Calculated properties

At the HSE06 on r2SCAN geometries level, an H atom (neighbours Zn at 1.69 Å (which has 2 O), In at 1.84 Å (4 O); nearest O at 2.78 and 2.79 Å) at an O vacancy holding one H (charge 0; as H on metal; the missing O was bonded to 2 In and 1 Zn; nearest metals Zn at 1.8 Å, In at 2.2 Å, In at 2.3 Å, Zn at 2.9 Å and Ga at 3.5 Å) in amorphous InGaZnO_x (In/Ga/Zn molar ratio 2/1/2) (remark: not checked against measurements; a learned potential made the glass; it may ionize in a larger cell; this form is never the stable one in HSE06) shows an isotropic part of the ¹H hyperfine tensor of 28.4 MHz, a smallest-magnitude eigenvalue of the ¹H hyperfine matrix of 21.4 MHz, a principal hyperfine parameter A<sub>ii</sub> of ¹H (second largest in magnitude) of 21.6 MHz and a ¹H HFCC (largest-magnitude principal component) of 42.2 MHz.
According to ωB97M-V//r2SCAN+rVV10, acetic acid adsorbed on AlN(10-10), with one NH2 on each top Al and one H on each top N (coverage 1.08 per nm², reacted: split into C2H3O2 (unbound) and H (on N), 1 O-H bond opened) (remark: not checked against measurements; other products may be lower) has a reactive chemisorption energy, gas-phase reference (negative = exothermic) of -1.15 eV.
According to TASK on r2SCAN geometries, AlP:C (F-43m, N_C = 3.8×10²⁰ cm⁻³, 1.56% of P sites) (neutral dopants in a periodic supercell, undoped r2SCAN lattice parameters, without SOC) (remark: not checked against measurements) has a shift of the lowest split CBM level upon doping of 0.020 eV, an unfolded spectral weight of the lowest component of the split conduction band minimum of 66 %, an energy shift on doping of the second-lowest component of the split conduction band minimum of 0.067 eV and a Bloch spectral weight of the next-to-lowest level of the split CB edge of 33 %.
At the HSE06-D3(BJ)//r2SCAN+rVV10 level, the etch step (*Ge)GeCl3 + Cl(g) → *Ge• + GeCl4(g) (Cl• breaking the last Ge-Ge back bond) on Ge(111):H with one H per top Ge (periodic surface cell, 1.25 nm² in area) (remark: this method missed its lab check on barriers; a barrierless path may exist; any barrier to the etchant's arrival is left out; its electronic state is in doubt; semilocal DFT tends to lower or remove radicals' barriers; the saddle covers only a later part of the step; the saddle covers only part of the step) shows a backward barrier from the adsorbed product state of 0.09 eV.
At the r2SCAN ΔSCF on r2SCAN+rVV10 geometries level, a surface O atom (bonded to Si, and to Sb of the adsorbate; 0.4 Å below the adsorbate-free surface's top heavy atom) beside the adsorbed product of the step O-SbI2* + H2O → O-SbI(OH)* + HI (earlier: SbI3 binds at O-H and loses I as HI) on α-cristobalite SiO<sub>2</sub>(101) slab with single (Q3) silanols at a coverage of 4.9 nm⁻² (θ = 0.61 nm⁻²) (remark: its lab check passed, but had no case like this; the product may have lower forms; less sure, as electrons probably drifted into a level that the hole pulls down) shows an E<sub>B</sub>(O 1s) (adsorbate-free surface E<sub>vac</sub> = 0, calibrated to one experimental line) of 537.35 eV, an O 1s CLS relative to the substrate component of -0.62 eV and a final-state contribution to the O 1s core-level shift relative to the substrate peak of -0.73 eV.
At the HSE level, the Ge<sub>Y</sub>–Ge<sub>Y</sub> pair in bixbyite yttrium oxide (charge +1, spin 1/2, on the Y site with 6 O at a mean 2.28 Å and the Y site with 6 O at a mean 2.28 Å, about C1 symmetry, nucleus: O with 1 Ge at 1.89 Å and 3 Y at 2.37 to 2.47 Å, 1.89 Å from the atom with the most spin) (remark: this charge is never the stable one) shows a l = 1 component of the spin population in the atom's PAW sphere of 0.082 electrons.
According to ωB97M-V/SMD//B3LYP-D4, the first intermediate in the aqueous cleavage of the Si-O bond of SiF3-OSn(OH)3 (a cluster model of a silicate of Sn) by HF2⁻ (3 further explicit waters, etchant at 1 mol/L, associative path; at this point: adduct) has a Wiberg bond order between the central Si and the leaving O of 0.80, an IAO charge on the central Si atom of 2.01 e and a q<sub>IAO</sub>(leaving O) of -1.06 e.
At the r2SCAN+rVV10 level, the band of the bend of OH bonded to two Al (mixed with the rock of CH3 bonded to Si; the lower in wavenumber of 2 such; 3 modes per cell) at the reacting site before the step O-SiMe3* + ZnEt2 → O-ZnEt* + SiMe3Et (earlier: SiMe3(NMe2) binds at O-H and loses NMe2 as HNMe2) on hydroxylated α-Al<sub>2</sub>O<sub>3</sub>(0001) (15.3 bridging OH/nm²) (computational cell 1.4 nm² in area) (remark: such values missed their lab check in r2SCAN+rVV10) shows an intensity-weighted band center in the harmonic approximation of 829 cm-1.
At the HSE level, the O<sub>P</sub>–N<sub>P</sub> pair in cubic indium phosphide (F-43m) (charge 0, spin 1/2, about Cs symmetry, nucleus: In with 1 N at 2.25 Å and 2 P at 2.63 Å, with the most spin) (remark: the isotropic part lacks core polarization) shows an isotropic part of the ¹¹⁵In hyperfine interaction of 3428 MHz and an anisotropic ¹¹⁵In hyperfine interaction constant b (A∥ = a + 2b) of 82.6 MHz.
At the ωB97M-V/SMD//B3LYP-D4 with no outer waters level, [Ru(C<sub>4</sub>H<sub>3</sub>O<sub>6</sub>)(OH)(H<sub>2</sub>O)<sub>2</sub>](aq) (octahedral, triplet, ligand bound by 1 alcohol O and 2 carboxyl O, protonated at alcohol O; ligand, in any protonation state: L-tartrate) shows a Ru IAO atomic charge of 1.63 e, an IAO-based charge of coordinated L-(+)-tartrate of -1.66 e, an IAO charge per coordinated H2O (avg.) of 0.21 e, an IAO charge on the hydroxide ligand of -0.38 e, an IAO partial charge of the most positively charged hydrogen atom of 0.451 e and a Ru spin population of 1.57.
At the r²SCAN level, an O atom (bonded to 3 Ga; 2.66 Å from the defect) at an O vacancy holding two H (charge +2; as one H on metal and a hydroxyl; the missing O was bonded to 2 In and 2 Ga; nearest metals Ga at 1.8 Å, Ga at 1.9 Å, In at 2.7 Å, In at 3.2 Å and Ga at 3.5 Å) in amorphous In-Ga oxide (In:Ga = 2:1) (remark: such values missed their lab check; a learned potential made the glass; includes a lasting rearrangement of the glass) shows a ¹⁷O NMR quadrupolar coupling parameter C_Q of 5.39 MHz and an electric field gradient asymmetry parameter of 0.21.
At the optB88-vdW//rev-vdW-DF2 level, the reaction HCOOH* → HCO* + OH* on Ir(211) precovered with 1.6 (Cp) per nm² (1.82 nm² cell) (remark: not checked against measurements) shows a reaction energy at infinite separation of the adsorbed species of -0.79 eV.
At the r2SCAN+rVV10 level, the reaction Si-O + NH3 → Si-NH2 + H-O of one molecule with one Si-O bond in Hf<sub>2</sub>Si<sub>2</sub>O<sub>5</sub>N<sub>2</sub> (amorphous) (at one 1.6 Å bond picked as typical, with the attacked Si bonded to 2 O and 2 N, and the leaving O to 1 Si and 2 Hf at angles of 94° and 154° to the bond, before the molecule comes) (remark: a learned potential made the glass) shows an attacked-Si Bader charge of 3.17 e and a q<sub>Bader</sub>(leaving O) of -1.51 e.
At the DD-r2SCAN level, the C<sub>i</sub>–N<sub>Si</sub> pair in diamond cubic silicon (Fd-3m) (net magnetization 0 μB (q = +1), 1 μB (q = 0)) (remark: such values missed their lab check) shows an E<sub>em</sub>^vert (e⁻ capture, initial q = +1) of 0.61 eV, an E<sub>opt</sub> (vertical), electron photoionization to the conduction band from charge 0 of 1.03 eV, a vertical emission energy for radiative hole capture at charge state 0 of 0.12 eV and a vertical hole photoionization energy of the defect in charge state +1 of 0.54 eV.
According to RPBE//rev-vdW-DF2, the reaction Ni(CH2CHCH2)2* → Ni(CH2CHCH2)* + CH2CHCH2* on Ni-terminated δ-Ni2Si(100) (axes b < a < c) precovered with 13.4 Si per nm² (slab area 1.05 × 10⁻¹⁴ cm² per cell) (remark: the surface itself rearranges) has an E<sub>a</sub> from the adsorbed reactant of 0.60 eV and an E<sub>TS</sub> − E(gas-phase reactant) of -1.22 eV.
According to HSE06 ΔSCF on r2SCAN+rVV10 geometries, a C atom (bonded to 3 H and N; one of 8 alike) of intact adsorbed Hf(NMe2)4 on hydroxylated monoclinic HfO2(-111), with 2.3 terminal OH and 2.3 bridging OH per nm² (coverage 0.76 per nm²) (remark: not checked against measurements; at best metastable, as a reacted form is lower) has a C 1s binding-energy shift relative to gas-phase Hf(NMe2)4 (C bonded to 3 H and N), averaged over 8 atoms of this kind of -0.71 eV.
At the ωB97M-V//ωB97X-D3(BJ) level, the gas-phase protolysis SiCl(CH3)3 + HI → SiClI(CH3)2 + CH4 shows a κ<sub>Eck</sub> at 100 °C for the highest-lying TS of 1, a κ<sub>Eck</sub> at 200 °C for the highest-lying TS of 1, a κ<sub>Eck</sub> at 300 °C for the highest-lying TS of 1 and a κ<sub>Eck</sub> at 400 °C for the highest-lying TS of 1.
At the r2SCAN+rVV10 on rescaled r2SCAN geometries level, N<sub>i</sub> in vanadium aluminum carbide (P6<sub>3</sub>/mmc) (at 1 bar N<sub>2</sub>, assuming no compound formation) (remark: not checked against measurements; beyond the dilute limit, so only a formal value) shows a log₁₀ c<sub>eq</sub> (dissolved N atoms per host atom, T = 100 °C) of 7.0, a log₁₀ c<sub>eq</sub> (dissolved N atoms per host atom, T = 400 °C) of 1.5 and a log₁₀ c<sub>eq</sub> (dissolved N atoms per host atom, T = 800 °C) of -0.9.
At the r²SCAN level, hcp Zr (11-25)[1-100] symmetric tilt boundary (remark: this method missed its lab check; may depend on the cell's size) shows a grain boundary energy of 0.684 J/m2 and an area-normalised excess volume of 0.10 Å.
According to r²SCAN, Ar<sub>i</sub> in tungsten carbide (P-6m2) (alternative low-energy site, Ar kicks out a host C atom and occupies its site, coordinated by 6 W and 3 C, 0.43 Å from the nearest ideal C position, with host C displaced off-lattice) has a nearest Ar–W separation of 2.16 Å and a nearest Ar–C separation of 2.31 Å.
At the harmonic transition-state theory on optB88-vdW//rev-vdW-DF2 level, the reaction Zr(CH3)Cp2* → ZrCp2* + CH3* on Si-terminated ZrSi2(021) (axes c < a < b) (remark: the same calculation in rev-vdW-DF2 missed its lab check on barriers) shows a log10 of the forward rate constant in s⁻¹ at 200 °C of 6.9, a log10 of the forward rate constant in s⁻¹ at 300 °C of 8.0, a log10 of the forward rate constant in s⁻¹ at 400 °C of 8.7 and a common logarithm of the rate constant of the back reaction in s⁻¹ per site, at 300 °C and unit coverages of -2.1.
According to r2SCAN-D4//rev-vdW-DF2, solid Mn(C11H21Si2)2 (C11H21Si2 has SMILES C[Si](C)(C)c1cc[c-]([Si](C)(C)C)c1) (molecular crystal, space group P21/c, 4 formula units per primitive cell) (remark: the same calculation in rev-vdW-DF2 missed its lab check on differences between like compounds) has an electronic sublimation energy (no vibrational corrections) of 127.8 kJ mol⁻¹, a heat of sublimation at 298 K (approximated as static energy − 2RT) of 122.8 kJ mol⁻¹ and a van der Waals (D4) contribution to the static-lattice sublimation energy of 97.6 kJ mol⁻¹.
At the LDA level, ZB ZnO containing hafnium dopants on 4.17% of cation sites and compensating cation vacancies at a site fraction of 4.17% (unstressed, disorder represented by a single Zn<sub>44</sub>Hf<sub>2</sub>O<sub>48</sub> quasirandom cell) (remark: not checked against measurements) shows a cell length a of 4.485 Å.
At the RPBE on r2SCAN geometries level, Fe migration by the vacancy mechanism in ZrN (Fm-3m) (on Zr's site, paired with a vacancy of Zr) (remark: the same calculation in r2SCAN missed its lab check) shows an activation energy of diffusion at a fixed vacancy concentration of 2.63 eV.
According to LC-ωPBE-D3(BJ)/SMD//B3LYP-D4, the aqueous cleavage of the Ge-H bond of Ge(GeH3)3-H (a cluster model of germanium) by OH⁻ with N(CH3)4⁺ (3 further explicit waters, etchant at 1 mol/L, its parts already together, direct path with no adduct) (remark: this method missed its lab check; the change with temperature is unreliable; ωB97M-V's barriers for Ge and SiGe are far above those from measured etch rates) has a log10 of the reaction rate per bond in 1/s from the Eyring equation at 80 °C with the preassociated etchant complex at 1 M of -6.1.
According to transition-state theory with Eckart tunneling on ωB97M-V//ωB97X-D3(BJ), the gas-phase reaction In(CH<sub>3</sub>O)(CH<sub>3</sub>)<sub>2</sub> + CH<sub>3</sub>OH → In(CH<sub>3</sub>O)<sub>2</sub>(CH<sub>3</sub>) + CH<sub>4</sub> (remark: this method missed its lab check on rates) has a log₁₀ reaction probability per collision (100 °C, high-pressure limit) of -12.5, a log₁₀ reaction probability per collision (200 °C, high-pressure limit) of -11.1, a log₁₀ reaction probability per collision (300 °C, high-pressure limit) of -10.1 and a log₁₀ reaction probability per collision (400 °C, high-pressure limit) of -9.4.
According to rev-vdW-DF2//r2SCAN+rVV10, the etch step COF2(g) → COF (on 1 In and 1 O) + F (on 2 In), with the surface's In-O parted (COF2 breaking its C-F bond) on bare bixbyite In2O3(111) (1.78 nm² cell) (remark: not checked against measurements) has an energy of the product state with respect to the non-interacting reactants of -2.04 eV.
According to HSE, Be<sub>C</sub> in diamond (carbon) (charge 0, spin 1, about Cs symmetry, nucleus: C with 3 C at 1.49 to 1.52 Å and 1 Be at 1.64 Å, 2.74 Å from the atom with the most spin) has a ¹³C hyperfine A-tensor eigenvalue closest to zero of 8.38 MHz, a ¹³C hyperfine principal value A<sub>2</sub> (intermediate in magnitude) of 9.23 MHz, a ¹³C hyperfine tensor eigenvalue with the largest absolute value of 38.1 MHz and a core-polarization correction to the ¹³C Fermi-contact hyperfine coupling of -11.0 MHz.
At the DD-r2SCAN level, Sr<sub>Hf</sub> in HZO (Pc) (net magnetization 2 μB (q = +2), 1 μB (q = +1)) (remark: the same atoms are lower as another defect; such values missed their lab check) shows an E<sub>em</sub>^vert (e⁻ capture, initial q = +2) of 3.82 eV.
At the DD-r2SCAN level, the O<sub>i</sub>–Hf<sub>Si</sub> pair in β-silicon nitride (P6<sub>3</sub>/m) (net magnetization 1 μB (q = -1), 0 μB (q = -2), metastable geometry for q = -2) (remark: one charge is never the lowest (negative U); such values missed their lab check) shows a 0 K emission peak width (FWHM) for capture of a CBM electron by the -1 charge state of 0.69 eV and a full width at half maximum of the emission band at 0 K for hole capture at charge -2 of 0.53 eV.
At the HSE06 ΔSCF on r2SCAN geometries level, a Zn atom (neighbours O at 1.89, 1.96 and 1.97 Å; H at 1.73 Å; nearest metal In at 2.98 Å; 1.73 Å from the defect) at interstitial H (charge -1; as H on metal; nearest metals Zn at 1.7 Å, In at 2.1 Å, In at 2.2 Å, In at 3.0 Å and In at 3.0 Å) in indium zinc oxide (amorphous, 2 In per 1 Zn) (remark: not checked against measurements; a learned potential made the glass; usually not the lowest form at this charge; without the cell's charged background, about 0.2 eV higher per unit of positive charge) shows a XPS chemical shift ΔE<sub>b</sub> of the Zn 2p level relative to its mean in the defect-free film of -0.02 eV.
According to LAK on r2SCAN geometries, an O atom (bonded to 3 Ga; 3.26 Å from the defect) at interstitial H (charge -1; as a hydroxyl; nearest metals Ga at 2.4 Å, Ga at 2.4 Å, Ga at 2.6 Å, Ga at 2.6 Å and Ga at 2.6 Å) in amorphous Ga2O3 (remark: such values missed their lab check; a learned potential made the glass; metals trap two of the electrons; includes a lasting rearrangement of the glass) has a ¹⁷O NMR quadrupolar coupling parameter C_Q of 4.77 MHz.